{"compound": "GeO2", "space_group": "I-4m2", "method": "r²SCAN", "calculated electronic band gap [eV]": 4.5, "lab value": "GeO2 (amorphous): optical gap 5.6 eV (absorption edge, fused glass)"}
{"compound": "HfSnSe4 (hafnium tin selenide)", "space_group": "P2/m", "method": "rVV10", "density of states within about 0.4 eV of the Fermi energy [states/eV per atom]": 0.349, "SnSe2–HfSe2 mixing energy (P-3m1 endmembers as reference) [meV atom⁻¹]": 48.14}
{"compound": "PdNiSi2 (palladium nickel silicide)", "space_group": "Pmn2_1", "method": "MACE-MPA-0 (machine-learned potential)", "remark": "without LO-TO splitting", "highest phonon wavenumber at q = 0 (without LO–TO splitting) [cm⁻¹]": 380}
{"compound": "intermetallic Ag3Cd", "space_group": "Pm-3m", "system": "lattice fixed to that of Ag3In", "method": "PET-OMat-S (machine-learned potential)", "remark": "without LO-TO splitting", "highest phonon wavenumber at q = 0 (without LO–TO splitting) [cm⁻¹]": 135}
{"compound": "CsKNaSb", "space_group": "P-3m1", "system": "-4.5% uniaxial strain along [11-20]", "method": "PBEsol", "strain energy [meV atom⁻¹]": 6.693, "longitudinal stress in uniaxial tension (+) or compression (−) [GPa]": -1.208}
{"compound": "Cr2Te3Se", "space_group": "P21", "method": "r²SCAN", "density ρ [g/cc]": 6.481, "⟨dNN⟩ [Å]": 2.660, "lattice constant a [Å]": 6.625, "b lattice parameter [Å]": 6.609, "length of lattice vector c [Å]": 6.639, "conventional unit cell angle β [deg]": 94.24}
{"compound": "CuAu-I GaAlAs2", "method": "PBEsol", "remark": "without LO-TO splitting", "highest phonon wavenumber at q = 0 (without LO–TO splitting) [cm⁻¹]": 367}
{"compound": "Ca2ThS4 (calcium thorium sulfide)", "space_group": "Cmmm", "system": "uniaxially strained by -3% along [001]", "method": "r2SCAN+D3(BJ)-ATM", "remark": "without LO-TO splitting", "highest phonon wavenumber at q = 0 (without LO–TO splitting) [cm⁻¹]": 292}
{"compound": "Mo2PdTe3Se3", "space_group": "R3", "method": "rVV10", "remark": "doubtful", "lowest zone-center optical phonon frequency (negative if imaginary) [cm⁻¹]": -77.70}
{"compound": "Sc5SbP4", "space_group": "Immm", "method": "r²SCAN", "density ρ [g/cc]": 3.888, "⟨dNN⟩ [Å]": 2.658, "lattice constant a [Å]": 3.806, "b lattice parameter [Å]": 5.471, "length of lattice vector c [Å]": 19.30, "mean distance d_avg of the 6 nearest atoms from the P site [Å]": 2.694}
{"compound": "AlBN2", "space_group": "R3m", "system": "at 5 GPa", "method": "PBEsol", "remark": "doubtful", "κL along the c axis at 300 K [W/m·K]": 42.95}
{"compound": "Ge2SeTe", "space_group": "R3m", "system": "+3% uniaxial strain along [1-100], other dimensions held", "method": "r2SCAN+rVV10", "remark": "without LO-TO splitting", "highest phonon wavenumber at q = 0 (without LO–TO splitting) [cm⁻¹]": 211}
{"compound": "Y2NBi", "space_group": "P4/nmm", "method": "r²SCAN", "remark": "without LO-TO splitting", "highest phonon wavenumber at q = 0 (without LO–TO splitting) [cm⁻¹]": 505}
{"compound": "InAsO4", "space_group": "Cmcm", "method": "PBEsol+D3", "remark": "doubtful: it includes the strain energy of another functional's geometry", "formation energy [eV atom⁻¹]": -1.4, "lab value": "InAsO4 (phase not stated): formation enthalpy -233.8 kcal/mol (298 K)"}
{"compound": "HfAlC2 (hafnium aluminum carbide)", "space_group": "P4/mmm", "system": "uniaxially strained by +2.4% along [001]", "method": "r²SCAN", "remark": "without LO-TO splitting", "highest phonon wavenumber at q = 0 (without LO–TO splitting) [cm⁻¹]": 611}
{"compound": "Au2Al2Se3S", "space_group": "P1", "method": "PBEsol", "remark": "doubtful", "average high-frequency dielectric constant": 10.48, "directionally averaged long-wavelength refractive index": 3.237}
{"compound": "MgNb2O6 (magnesium niobium oxide)", "space_group": "Amm2", "system": "lattice fixed to that of MgV2O6", "method": "HSE06", "⟨dNN⟩ [Å]": 1.832, "mean radius of the first coordination shell around the niobium site [Å]": 1.862}
{"compound": "ZrMoS4 (zirconium molybdenum sulfide)", "space_group": "Pm", "method": "optB88-vdW", "cell volume per atom [A^3/atom]": 20}
{"compound": "La2Ag2ZnHgGa4", "space_group": "C222", "method": "LDA", "calculated electronic band gap [eV]": 0.0}
{"compound": "LiAcPb2Se4 (lithium actinium lead selenide)", "space_group": "I4/mmm", "method": "PBEsol", "lowest zone-center optical phonon frequency (negative if imaginary) [cm⁻¹]": -50.94}
{"compound": "Ba3Ti2O7 (barium titanium oxide)", "space_group": "I4/mmm", "method": "HSE06", "cell volume per atom [A^3/atom]": 14}
{"compound": "intermetallic SrMgCd5", "space_group": "I-4m2", "method": "PET-MAD-S 1.6 (machine-learned potential)", "bulk modulus B [GPa]": 46}
{"compound": "AuCuGa2Se4", "space_group": "I-4", "method": "PBEsol", "lowest zone-center optical phonon frequency (negative if imaginary) [cm⁻¹]": 25.28}
{"compound": "TaSbV2O10", "space_group": "Amm2", "method": "r²SCAN", "conduction-band effective mass [m₀]": 2.08}